[LAK on r2SCAN geometries] a-In–Ga–Zn–O with cation ratio In:Ga:Zn = 10:1:1, O atom (bonded to 4 In; 2.60 Å from the defect) at an O vacancy holding one H (charge -1; as H on metal; the missing O was bonded to 4 In; nearest metals In at 2.2 Å, In at 2.2 Å, In at 2.2 Å, In at 2.3 Å and In at 3.6 Å) (remark: such values missed their lab check; a learned potential made the glass; it may ionize in a larger cell; metals trap two of the electrons, and in HSE06 such forms are almost never as stable as charge +1): electric quadrupole coupling constant C_Q of the O-17 nucleus = -2.27 MHz